Calculated properties

When a Rh-on-Ti substitution (RhTi) in cubic Laves phase Cr$_2$Ti (site fraction 1/8) is calculated with optB88-vdW (remark: doubtful: it includes the strain energy of another functional's geometry), the substitutional energy is 0.54 eV.
When Bi$_2$RbCsO$_5$ (space group #1) is calculated with mTASK, the electron effective mass m* is 1.41 m_0.
When a (11$\bar{2}$0) slab of BiSF (space group #186) (8.1 Å slab) is calculated with PBEsol, the γ$_{surf}$ is 0.44 J/m^2.
When Cr$_2$MnO$_8$ (space group #147) is calculated with r2SCAN (remark: doubtful), the electron effective mass m* is 2.80 m_0.
We ran r²SCAN+rVV10 on an O-on-C substitution (O$_\text{C}$) in V$_3$C (space group #63) (site fraction 1/6) and found that its density of states within about 0.4 eV of the Fermi energy is 0.523 states/eV per atom.
We ran PBEsol on a (100) slab of Al$_2$CoMn$_2$B$_2$ (space group #65) (4.3 Å slab) and found that its electron work function is 4.49 eV.
We ran PBEsol on a neutral Al vacancy in Pb2AlTaO6 (space group R-3) (40-atom cell, from the pure elements) and found that its E$_{form}$ is 11.43 eV.
When CoLaN$_3$ (space group #2) is calculated with HSE06, the atomic volume is 15.5 Å^3/atom.
We ran PET-OMat-S (machine-learned potential) on a (11$\bar{2}$0) slab of zinc telluride (space group #181) (7.1 Å slab) and found that its γ$_{surf}$ is 0.25 J/m^2. In the lab, ZnTe (F-43m) shows a surface energy of 0.56 J/m² ((110) face, fracture energy, fracture experiments).
We ran r2SCAN on a neutral Fe-on-Nb antisite in Ba2FeNbO6 (space group P4/mmm) (40-atom cell) (remark: not the ground state) and found that its density of states within about 0.4 eV of the Fermi energy is 0.043 states/eV per atom, its spin polarisation in the vicinity of the Fermi level is 39.14 %, its net μ$_{spin}$ per cell is 23 Bohr magnetons and its maximum atom-resolved spin moment is 4.054 Bohr magnetons.
When HfZrTi2N4 (space group R-3m) is calculated with HSEsol, the density of states within about 0.4 eV of the Fermi energy is 0.313 states/eV per atom.
When a (10$\bar{1}$0) slab of silver monofluoride (space group #194) (10.6 Å slab) is calculated with LDA, the theoretical energy gap is 0.00 eV. As measured, bulk AgF (rocksalt, Fm-3m) has a band gap of 2.8 eV (indirect).
When a P-on-O substitution (PO) (site 2 of 3) in Li$_2$CsH$_3$O$_3$ (space group #11) (16.7% P-doped) is calculated with HSE06, the theoretical widest DOS gap near the Fermi level E$_F$ is 1.737 eV, the theoretical energy of the lowest unoccupied state relative to the highest occupied state is 1.378 eV, the net μ$_{spin}$ per cell is 1 Bohr magnetons and the maximum atom-resolved spin moment is 0.117 Bohr magnetons.
We ran r²SCAN+SOC on a neutral Pt vacancy defect (VPt) (site 3 of 4) in BiSn$_2$Pt$_9$ (space group #123) (24-atom supercell, referenced to the pure elements) (remark: doubtful: it includes the strain energy of another functional's geometry) and found that its E$_{form}$ is 0.58 eV.
When a (100) slab of AuCo$_2$Zr$_2$ (space group #127) (10.3 Å slab) is calculated with LDA, the density of states within about 0.2 eV of the Fermi energy is 1.104 states/eV per atom.
We ran LDA on the (11-20) surface of YAgAl4Ge2 (space group R-3m) (10.5 Å film) and found that its electron work function is 4.39 eV.
We ran PBEsol on a (111) film of La6CSb2 (about 12 Å thick (on the ordered crystal's own axes), with Sm for the outermost La) and found that its density of states within about 0.2 eV of the Fermi energy is 3.513 states/eV per atom, its spin polarisation in the vicinity of the Fermi level is 77.83 % and its maximum atom-resolved spin moment is 5.521 Bohr magnetons.
When a neutral O vacancy defect (VO) (site 1 of 2) in W$_2$SrBaO$_8$ (space group #119) (36 atoms per supercell) is calculated with LAK (remark: doubtful), the theoretical widest DOS gap near the Fermi level E$_F$ is 2.542 eV.
When ZrAu$_2$K$_2$S$_4$ (space group #21) is calculated with r²SCAN50, the theoretical energy gap is 4.39 eV.
When a (110) slab of SnPtSc (space group #216) (6.7 Å slab) is calculated with BEEF-vdW, the γ$_{surf}$ is 1.21 J/m^2.
When a (110) slab of ZnAgSr$_2$ (space group #123) (10.9 Å slab) is calculated with OFR2, the electron work function is 2.73 eV.
We ran r2SCAN on a vanadium-on-Ta substitution (site 1 of 2) in MoWTa$_2$S$_8$ (space group #156) (site fraction 1/6) (remark: doubtful: the run may have ended in a false, metastable or unconverged electronic or spin state) and found that its density of states within about 0.4 eV of the Fermi energy is 0.209 states/eV per atom, its spin polarisation in the vicinity of the Fermi level is -0.83 % and its net μ$_{spin}$ per cell is 1.664 Bohr magnetons.
When a neutral Zn antisite on the Rh site (ZnRh) in Zn$_7$Rh (space group #225) (32 atoms per supercell) is calculated with HSE06, the density of states within about 0.4 eV of the Fermi energy is 0.207 states/eV per atom.
When Au$_3$AgRb$_2$Cs$_2$S$_2$Se$_2$ (space group #1) is calculated with PET-MAD-S 1.6 (machine-learned potential), the E$_{form}$ is -0.85 eV per atom.
We ran PBEsol on a neutral Ca vacancy in CaMg2Rh (space group Cmcm) (32-atom cell, from the pure elements) (remark: doubtful) and found that its E$_{form}$ is 2.61 eV.
We ran r²SCAN+SOC on SrScHfPt2 (space group I-4m2) and found that its theoretical energy gap is 0.00 eV.
When Co2Ag (space group P-3m1) is calculated with PBEsol, the atomic volume is 12.6 Å^3/atom.
We ran HISS on the (0001) surface of VMo6 (space group R-3m) (12.6 Å film) and found that its theoretical energy gap is 0.00 eV.
When a Mo-on-Ge substitution (MoGe) in Fe$_{13}$Ge$_3$ (space group #221) (site fraction 1/6) is calculated with MACE-MPA-0 (machine-learned potential), the substitutional energy is 0.77 eV.
We ran MACE-MPA-0+D3(BJ) (machine-learned potential) on Pb$_2$Bi$_3$LaSn$_2$O$_{12}$ (space group #146) (remark: doubtful: the cell and its end members may not have kept one structure) and found that its mixing enthalpy with respect to R3 SnBi$_2$PbO$_6$ and R3 SnLa$_2$PbO$_6$ is -1.724 meV per atom.
When a (110) film of Ba3Ag5 (about 9 Å thick, with Sr for the outermost Ba) is calculated with PBEsol, the electron work function is 2.91 eV.
We ran HSE06 on a neutral Cu vacancy defect (VCu) in RhCuF$_6$ (space group #163) (48 atoms per supercell) and found that its net μ$_{spin}$ per cell is 13 Bohr magnetons.